With ωB97M-V/SMD//B3LYP-D4, we obtain for Si–O bond cleavage in Si(OH)<sub>3</sub>-OSn(OH)<sub>3</sub> (tin silicate cluster model) by HF in aqueous solution (3 further explicit waters, etchant at 1 mol/L, associative path) (remark: this method missed its lab check; includes the metal's uptake of water; the metal may hold too few waters; forms with a further bridge, which can be much lower, were left out) a free energy of the Si–F bond-forming transition state TS1 relative to the isolated reactants at 25 °C of -9.9 kJ mol⁻¹, a free energy of intermediate 1 (adduct) at 25 °C with respect to the separated reactants of -17.0 kJ mol⁻¹, a ΔG‡ of TS2 (2 H transfers) measured from the separated reactants at 25 °C of 3.6 kJ mol⁻¹, a Gibbs free energy of the second intermediate (adduct) relative to the separated reactants at 25 °C of -39.1 kJ mol⁻¹ and a Gibbs energy ΔG of the Si–O bond-breaking transition state TS3 at 25 °C referenced to infinitely separated reactants of -21.4 kJ mol⁻¹.

Calculations on Al-As bond oxidation in an aqueous medium with Br<sub>2</sub> as the oxidizing agent (AlAs represented by an Al(OH)<sub>2</sub>(H<sub>2</sub>O)-AsH<sub>2</sub> cluster) (3 further explicit waters, etchant at 1 mol/L, multistep oxidation) with r²SCAN-D4/SMD//B3LYP-D4 (remark: this method missed its lab check; no saddle was found, so a constrained structure stands in for it; in ωB97M-V/SMD it lies below a neighboring minimum, so is no barrier from that side; includes the metal's uptake of water; the metal may hold too few waters) yield a Gibbs energy of TS-1 relative to the free reactants, As-Br forms and Br-Br breaks, at 25 °C of 0.4 kJ mol⁻¹ and a ΔG‡(TS2) with respect to the separated reactants for As–O bond formation at 25 °C of -206.3 kJ mol⁻¹.

With ωB97M-V/C-PCM//B3LYP-D4, we obtain for wet-chemical Si-H bond oxidation by aqueous H<sub>2</sub>O<sub>2</sub> in a SiH(SiH<sub>3</sub>)F-H cluster representing silicon (3 further explicit waters, etchant at 1 mol/L, multistep oxidation) (remark: this method missed its lab check; in ωB97M-V/SMD it lies below a neighboring minimum, so is no barrier from that side) a Gibbs free energy difference ΔG at 25 °C of transition state 1 (Si-O formation accompanied by H transfer) with respect to the sum of the isolated reactants of 46.5 kJ mol⁻¹.

With ωB97M-V/SMD//B3LYP-D4, we obtain for Si–O bond cleavage in Si(OH)<sub>3</sub>-OGa(OH)<sub>2</sub>(H<sub>2</sub>O) (gallium silicate cluster model) by H<sub>3</sub>PO<sub>4</sub> in aqueous solution (3 further explicit waters, etchant at 1 mol/L, associative path) (remark: this method missed its lab check; includes the metal's uptake of water; the metal may hold too few waters; forms with a further bridge, which can be much lower, were left out) a free energy of the Si–O bond-forming transition state TS1 relative to the isolated reactants at 25 °C of 37.0 kJ mol⁻¹ and a Gibbs free energy change for forming the intermediate adduct from the separated reactants at 25 °C of 21.9 kJ mol⁻¹.